Crystal	Symmetry	Case	Theory	Remark	Quadrupole coupling eQVzz/h of ¹²¹Sb [MHz]	Net spin on the atom (in its Voronoi cell) [electrons]
diamond cubic silicon	No. 227	(Au_Si + Sb_Si) complex, charge +1, spin 1/2, about Cs symmetry, nucleus: Sb with 3 Si at 2.53 to 2.54 Å and 1 Au at 2.61 Å, part of the defect, 4.08 Å from the atom with the most spin	DD-PBE0 on HSE06 geometries	the ground state is unsure	263	0.015